First-principles data

We ran hybrid DFT (HSE06) on LiCa3MgB3N6 (R-3m) (+3.6% biaxial strain in the (0001) plane) and found that its theoretical band-gap energy is 3.06 eV.
When InGaP2 (R-3m) is calculated with DFT (PBEsol), the mass per unit volume is 5.573 g/cm³, the average distance from each atom to its closest neighbor is 2.599 Å, the unit cell dimension a is 3.730 Å, the unit-cell parameter c is 18.29 Å and the average distance from the P site to its 6 nearest neighbors is 2.641 Å.
We ran DFT (PBEsol) on Co3IrGeSi3 (R3) (+2% uniaxial strain along [11-20]) and found that its unit-cell parameter c is 7.874 Å, its mass per unit volume is 9.320 g/cm³, its average distance from each atom to its closest neighbor is 2.340 Å, its minimum first-shell distance around Co is 2.323 Å, its distance from Co to its farthest first-shell neighbor is 2.849 Å and its strain averaged over the two transverse directions is -0.595 %.
When δ-WN (P-6m2) is calculated with PET-OMat-S (machine-learned potential) (remark: without LO-TO splitting), the highest Γ-point phonon frequency is 388 cm-1.